* HfSi2 (Cmcm, No. 63), free-standing (010) nanofilm (thickness 2.43 nm), atomic layers: 16, termination: Si on Hf (both surfaces), as-cut outer layer spacing: 2.10 Å: DFT-r2SCAN relaxed interlayer spacing d_1,2 (layers numbered from the top) 2.207 Å, relaxed interlayer spacing d_2,3 (layers numbered from the top) 0.608 Å, relaxed interlayer spacing d_3,4 (layers numbered from the top) 1.604 Å